{"formula": "perovskite-structured LaAlO3", "case": "(111)-oriented film under +2% biaxial strain, space group R-3c, pseudocubic setting with a ≤ b ≤ c", "xc": "r²SCAN+rVV10", "remark": "this method missed its lab check; r2SCAN+rVV10 missed a lab check of how strain shifts anatase's soft mode", "soft-mode share of the ionic permittivity along a": 0.52, "soft-mode share of the ionic permittivity along b": 0.52}
{"formula": "F_O in amorphous In-Ga-Zn-O (In:Ga:Zn = 4:2:3)", "case": "threefold O site in the pristine host, with Ga at 1.85 Å and In at 2.09 and 2.14 Å", "xc": "HISS", "remark": "a learned potential made the glass; not checked against measurements; one site in one model", "Fermi level, counted upwards from the conduction band minimum, at which the ion takes two electrons and parts into a neutral O vacancy and a distant ion (charge +1) [eV]": 0.54}